Simulation summary

| Compound | Case | Method | Remark | Length of the new Si-H bond in the product [Å] |
|---|---|---|---|---|
| Si(110) surface with each topmost Si atom bonded to one H atom | etch step (*Si)(*SiH)2SiH + H(g) → (*SiH)2SiH2 + *Si• (H• breaking the Si-Si back bond), 1.25 nm² surface cell | r2SCAN+rVV10 | - | 1.49 |
| Si$_{0.5}$Ge$_{0.5}$(100) 2×1 with a single H bonded to each dimer atom | etch step (*Ge)2(*GeH)SiH + H(g) → (*Ge)2SiH2 + *GeH• (H• breaking the Si-Ge dimer bond, from the Si side), 1.22 nm² cell, Si site starting with one 1.49 Å bond to H and 2.38, 2.39 and 2.44 Å bonds to Ge | r2SCAN+rVV10 | one random arrangement of the alloy | 1.49 |